{"formula": "clean Cu(111) surface", "case": "surface Cu atom (bonded to H and 9 Cu; level with the adsorbate-free surface's top heavy atom; one of 3 alike) beside reacted GeH4 (split into GeH3 (on Cu) and H (on Cu)), coverage 1.14 per nm²", "xc": "PBEsol ΔSCF on r²SCAN+rVV10 geometries", "remark": "its lab check passed, but had no case like this; other products may be lower", "copper 2p3/2 electron binding energy below the Fermi level after calibration against a single experimental peak [eV]": 932.71, "Cu 2p3/2 relative binding energy (substrate line set to zero) [eV]": -0.10}